r2SCAN+rVV10 gives the reaction [CH3O3S]* + HfCp(NMe2)3 → NMe2* + [CH3O3S]Hf(C5H5)(NMe2)2 (HfCp(NMe2)3 = (cyclopentadienyl)tris(dimethylamido)hafnium) at a full inhibitor layer of methanesulfonic acid (bound by MeSO3H + OH* → CH3SO3* + H2O; 3.4 per nm²) on amorphous SiO2 with 4.1 OH per nm² (1.45 nm² cell) (remark: an unconfirmed saddle; one patch of a glass that a learned potential made; the slab has a lower form) a d_TS(Hf–O), reacting atoms of 3.77 Å, a d_TS(N–Si), reacting atoms of 2.94 Å, a d_TS(Hf–N), reacting atoms of 2.23 Å and a d_TS(O–Si), reacting atoms of 1.69 Å.